First-principles data

With DFT-LDA, we obtain for La2NiP (Cmcm) a formation energy of -0.88 eV/atom.

Calculations on NdMn6Ge6 (P6/mmm) with r2SCAN meta-GGA yield a formation energy of -0.24 eV/atom.

With HSE06 hybrid DFT, we obtain for triclinic Sc23Ga7Sn2O48 (P1, triclinic) a formation energy of -3.16 eV/atom.

With r2SCAN meta-GGA, we obtain for tetragonal NaIr2Si2 (I4/mmm, tetragonal) a formation energy of -0.68 eV/atom.

Calculations on monoclinic La16Au24Al7At (Cm, monoclinic) with r2SCAN meta-GGA yield a formation energy of -0.86 eV/atom.

Calculations on DyRuSi (Pnma) with r2SCAN meta-GGA yield a formation energy of -0.89 eV/atom.

Calculations on tetragonal Ag3Ge5As4P2 (I-42m, tetragonal) with r2SCAN meta-GGA yield a formation energy of -0.03 eV/atom.

With HSEsol, we obtain for monoclinic LiBa24Sb6I29 (Cm, monoclinic) a formation energy of -1.78 eV/atom.

With r2SCAN meta-GGA, we obtain for trigonal ordered CuSe0.5S0.5 (P3m1, trigonal) a formation energy of -0.23 eV/atom.

With r²SCANh, we obtain for Ca5Pd7O12 (Pmma) a formation energy of -1.72 eV/atom.

Calculations on trigonal Li2ZnZr2N4 (P3m1, trigonal) with HSE06 hybrid DFT yield a formation energy of -1.10 eV/atom.

With HSE06 hybrid DFT, we obtain for monoclinic Ag2BiBr2F3 (C2/m, monoclinic) a formation energy of -1.40 eV/atom.

Calculations on BaFeSi3O9 (Cc) with r²SCAN+U yield a formation energy of -2.78 eV/atom.

Calculations on triclinic In8Ga3AlAs12 (P1, triclinic) with HSE06 hybrid DFT yield a formation energy of -0.39 eV/atom.

With r2SCAN meta-GGA, we obtain for KTi3N4 (P3m1) a formation energy of -1.51 eV/atom.

Calculations on tetragonal Ti3Bi (I4/mmm, tetragonal) with DFT (PBEsol) yield a formation energy of -0.12 eV/atom.